First-principles data

r²SCAN predicts that CaAu₃Al₂ intermetallic in P6/mmm, hexagonal has a cell length a of 5.725 Å, a c of 4.107 Å, a density of 9.755 g/cm3, a mean nearest-neighbour (NN) spacing of 2.748 Å and an Au–neighbour distance averaged over the 8 closest atoms of 2.749 Å. SevenNet-l3i5 (machine-learned potential) gives TiIr7 in Fm-3m an E_form of -0.39 eV atom⁻¹. GGA-PBEsol gives Mg2CdN2 in I4/mmm a cell volume per atom of 12.8 Å³/atom. HSE gives Al₃Co₄Si₄ (aluminum cobalt silicide) in I4̄3m, cubic (lattice parameters set to Mg₃Co₄Si₄ values) a density of states within about 0.4 eV of the Fermi energy of 0.235 states/eV per atom. r²SCAN predicts that HgTl₂PbCl₄ (mercury thallium lead chloride) in C2/m, monoclinic (-2% (100) biaxial strain) (remark: without LO-TO splitting) has a highest Γ-point phonon frequency of 200 1/cm. SOGGA gives CaLaAuCu intermetallic in F4̄3m, cubic a C44 of 28.41 GPa, a Poisson's ratio (Voigt–Reuss–Hill average) of 0.325, a longitudinal wave speed cL in a polycrystal of 3.506 km s⁻¹, a vt (polycrystal) of 1.784 km s⁻¹ and a Debye characteristic temperature from elastic data of 209.1 K. PET-OMat-S (machine-learned potential) predicts that MgCd₂HgTe₄ (magnesium cadmium mercury telluride) in Pm, monoclinic has a bulk modulus of 34 GPa. r2SCAN+D3(BJ) gives K2ScInO4 in P2/m a calculated band gap of 3.68 eV.